MnSeF (P3m1, #156)
functional: hybrid DFT (HSE06)
calculated band gap: 0.00 eV

Rb₃RhF₆ (P3̄m1, #164)
functional: HLE17
calculated band gap: 2.88 eV

Ni₄Zn₃Ge (I4/mmm, #139)
functional: DFT (PBEsol)
calculated band gap: 0.00 eV

InO (indium monoxide) (I4/mmm, #139)
functional: WC
calculated band gap: 0.54 eV